According to DFT (PBEsol), a neutral Sb-on-In antisite (site 6 of 6) in In6AsSb5 [P3m1] (36-atom cell, from the pure elements) has an E_f of 1.39 eV.